Simulation summary

Crystal, Case, Method, Remark, Overall reaction energy per atom removed [eV]
LaCl3 (10-10) surface, "reaction La* + 3 Cl* + N2H4(g) → La vacancy + LaCl3(N2H4)(g) at a top La atom (originally bonded to 8 Cl), 1.96 nm² supercell", r2SCAN+rVV10, not checked against measurements, 3.59